| Crystal | Space group | Case | Method | CBM depth below vacuum [eV] |
|---|---|---|---|---|
| CuSb2F12 | P-1 | (001) surface, ending in F over F and SbF, from the bulk band edges | HSE06 hybrid DFT | 6.72 |
| cubic Zn3Sb4O6F6 (110) surface | #217 | outermost layer Sb, subsurface O2F (out of O2F2) and ZnSb2O2, from the bulk band edges | HSE06 hybrid DFT | 2.57 |
| monoclinic CuTaO3 (110) surface | #12 | outermost layer O, subsurface O and Cu, from the bulk band edges | r2SCAN meta-GGA | 4.13 |
| orthorhombic Ca3Sn2O7 (110) surface | #36 | outermost layer O (out of CaO), subsurface Ca (out of CaO) and SnO2, from the bulk band edges | HSE06 hybrid DFT | 2.64 |